DFT results

r2SCAN+rVV10 run on NiSi(010) (clean surface, Pnma indexing, b = shortest axis), surface Si atom (bonded to 4 Ni and Si, and to C of the adsorbate; 0.2 Å above the adsorbate-free surface's top heavy atom) beside reacted ZnEt2 (split into C2H5Zn (on Ni and Si) and C2H5 (on Si)), at a coverage of 0.44/nm² (remark: the thin slab distorts; the surface is metastable, as it has a lower form; other products may be lower) finished: shortest Si-Ni bond distance = 2.28 Å, max. Si-Ni bond distance = 2.46 Å, Si–Si bond length = 2.50 Å, distance from surface Si to the bonded C atom of the adsorbate = 1.90 Å